{"compound": "hexagonal LaPdBi", "space_group": "P6₃mc, No. 186", "method": "r2SCAN+rVV10", "reflectivity for light of wavelength 450 nm [%]": 44, "reflectivity for light of wavelength 550 nm [%]": 57, "reflectivity for light of wavelength 633 nm [%]": 55, "reflectivity for light of wavelength 650 nm [%]": 54}
{"compound": "rhombohedral Mg₃Ni₇B₂", "space_group": "R3̄m, No. 166", "method": "r2SCAN", "reflectivity for light of wavelength 450 nm [%]": 49, "reflectivity for light of wavelength 550 nm [%]": 62, "reflectivity for light of wavelength 633 nm [%]": 64, "reflectivity for light of wavelength 650 nm [%]": 64}
{"compound": "Mg3RhAu2", "space_group": "P4/mmm", "method": "r2SCAN", "reflectivity for light of wavelength 450 nm [%]": 65, "reflectivity for light of wavelength 550 nm [%]": 72, "reflectivity for light of wavelength 633 nm [%]": 79, "reflectivity for light of wavelength 650 nm [%]": 80}
{"compound": "orthorhombic SrZnGaAl₂", "space_group": "Imm2, No. 44", "method": "r2SCAN", "reflectivity for light of wavelength 450 nm [%]": 55, "reflectivity for light of wavelength 550 nm [%]": 58, "reflectivity for light of wavelength 633 nm [%]": 55, "reflectivity for light of wavelength 650 nm [%]": 55}